Computed values

We ran RPBE ΔSCF on r2SCAN+rVV10 geometries on a surface Ir atom (bonded to 9 Ir, and to N of the adsorbate; 0.2 Å above the adsorbate-free surface's top heavy atom) beside intact adsorbed SiMe3(NMe2) on bare Ir(111) slab (coverage 0.98 per nm²) (remark: its lab check passed, but had no case like this) and found that its core-level Ir 4f7/2 binding energy (from the Fermi level, calibrated to one measured line) is 60.54 eV and its core-level Ir 4f7/2 binding-energy shift (relative to the substrate's own line) is -0.27 eV.